DFT results

When Na3CeSm2S6 in C2/m, monoclinic is calculated with r2SCAN shifted to the HSE06 gap (remark: 4f levels left out), the onset of direct absorption at 1 per μm is 3.03 eV, the calculated onset above band gap is 0.19 eV, the onset of direct absorption at 10 per μm is 5.39 eV, the direct absorption at 589 nm is 0.00 per μm and the efficiency of an ideal solar cell 0.5 μm thick by direct absorption is 3.6 %.
When Tl2MnCl2F2 in I4/mmm, tetragonal is calculated with r2SCAN+U+rVV10 shifted to the HSE06 gap, the onset of direct absorption at 1 per μm is 4.21 eV, the calculated onset above band gap is 0.10 eV, the onset of direct absorption at 10 per μm is 4.79 eV, the direct absorption at 589 nm is 0.00 per μm and the efficiency of an ideal solar cell 0.5 μm thick by direct absorption is 0.0 %.
We ran r2SCAN shifted to the HSE06 gap on Rb2MgH2F2 in I4/mmm, tetragonal and found that its onset of direct absorption at 1 per μm is 6.01 eV, its calculated onset above band gap is 1.45 eV, its onset of direct absorption at 10 per μm is 6.54 eV, its direct absorption at 589 nm is 0.00 per μm and its efficiency of an ideal solar cell 0.5 μm thick by direct absorption is 0.0 %.
When Ba3ThS7 in Imm2, orthorhombic is calculated with r2SCAN+rVV10 shifted to the HSE06 gap, the onset of direct absorption at 1 per μm is 3.29 eV, the calculated onset above band gap is 0.41 eV, the onset of direct absorption at 10 per μm is 4.11 eV, the direct absorption at 589 nm is 0.00 per μm and the efficiency of an ideal solar cell 0.5 μm thick by direct absorption is 1.7 %.
We ran r2SCAN+rVV10 shifted to the HSE06 gap on K3Mg2SnCl9 in P-3m1, trigonal and found that its onset of direct absorption at 1 per μm is 4.51 eV, its calculated onset above band gap is 0.32 eV, its onset of direct absorption at 10 per μm is 4.52 eV, its direct absorption at 589 nm is 0.00 per μm and its efficiency of an ideal solar cell 0.5 μm thick by direct absorption is 0.0 %.
When C12H16BrNO3 in P-1, triclinic is calculated with r2SCAN+rVV10 shifted to the HSE06 gap, the onset of direct absorption at 1 per μm is 4.93 eV, the calculated onset above band gap is 0.05 eV, the onset of direct absorption at 10 per μm is 4.97 eV, the direct absorption at 589 nm is 0.00 per μm and the efficiency of an ideal solar cell 0.5 μm thick by direct absorption is 0.0 %.
When AgZnAsO4 in I-4, tetragonal is calculated with r2SCAN shifted to the HSE06 gap, the onset of direct absorption at 1 per μm is 3.49 eV, the calculated onset above band gap is 0.69 eV, the onset of direct absorption at 10 per μm is 4.91 eV, the direct absorption at 589 nm is 0.00 per μm and the efficiency of an ideal solar cell 0.5 μm thick by direct absorption is 1.0 %.
We ran r2SCAN+U shifted to the HSE06 gap on MnHf(SO4)3 in R3c, rhombohedral and found that its onset of direct absorption at 1 per μm is 5.56 eV, its calculated onset above band gap is 0.02 eV, its onset of direct absorption at 10 per μm is 6.83 eV, its direct absorption at 589 nm is 0.00 per μm and its efficiency of an ideal solar cell 0.5 μm thick by direct absorption is 0.0 %.
We ran r2SCAN+rVV10 shifted to the HSE06 gap on C14H12CoN2O10 in P-1, triclinic and found that its onset of direct absorption at 1 per μm is 2.78 eV, its calculated onset above band gap is 0.03 eV, its onset of direct absorption at 10 per μm is 5.31 eV, its direct absorption at 589 nm is 0.00 per μm and its efficiency of an ideal solar cell 0.5 μm thick by direct absorption is 6.2 %.
We ran r2SCAN+rVV10 shifted to the HSE06 gap on C14H10F2O4S2 in P-1, triclinic and found that its onset of direct absorption at 1 per μm is 3.28 eV, its calculated onset above band gap is 0.06 eV, its onset of direct absorption at 10 per μm is 3.31 eV, its direct absorption at 589 nm is 0.00 per μm and its efficiency of an ideal solar cell 0.5 μm thick by direct absorption is 2.0 %.
We ran r2SCAN shifted to the HSE06 gap on Fr2Sn(NH2)6 in P-3, trigonal and found that its onset of direct absorption at 1 per μm is 4.15 eV, its calculated onset above band gap is 0.47 eV, its onset of direct absorption at 10 per μm is 5.50 eV, its direct absorption at 589 nm is 0.00 per μm and its efficiency of an ideal solar cell 0.5 μm thick by direct absorption is 0.0 %.
We ran r2SCAN shifted to the HSE06 gap on NaCdZr2F11 in C2/m and found that its onset of direct absorption at 1 per μm is 8.77 eV, its calculated onset above band gap is 0.50 eV, its onset of direct absorption at 10 per μm is 9.17 eV, its direct absorption at 589 nm is 0.00 per μm and its efficiency of an ideal solar cell 0.5 μm thick by direct absorption is 0.0 %.
We ran r2SCAN shifted to the HSE06 gap on Y2Cr3O12 in Fddd and found that its onset of direct absorption at 1 per μm is 3.45 eV, its calculated onset above band gap is 0.10 eV, its onset of direct absorption at 10 per μm is 4.00 eV, its direct absorption at 589 nm is 0.00 per μm and its efficiency of an ideal solar cell 0.5 μm thick by direct absorption is 1.4 %.
We ran r2SCAN shifted to the HSE06 gap on GdBN2 in R-3c, rhombohedral and found that its onset of direct absorption at 1 per μm is 3.64 eV, its calculated onset above band gap is 0.23 eV, its onset of direct absorption at 10 per μm is 4.19 eV, its direct absorption at 589 nm is 0.00 per μm and its efficiency of an ideal solar cell 0.5 μm thick by direct absorption is 0.8 %.
When In(SeO3)F in P21/m is calculated with r2SCAN shifted to the HSE06 gap, the onset of direct absorption at 1 per μm is 5.26 eV, the calculated onset above band gap is 0.80 eV, the onset of direct absorption at 10 per μm is 5.77 eV, the direct absorption at 589 nm is 0.00 per μm and the efficiency of an ideal solar cell 0.5 μm thick by direct absorption is 0.0 %.
When K3Cr(OH)6 in R-3c, rhombohedral is calculated with r2SCAN+U shifted to the HSE06 gap, the onset of direct absorption at 1 per μm is 5.45 eV, the calculated onset above band gap is 0.81 eV, the onset of direct absorption at 10 per μm is 6.59 eV, the direct absorption at 589 nm is 0.00 per μm and the efficiency of an ideal solar cell 0.5 μm thick by direct absorption is 0.0 %.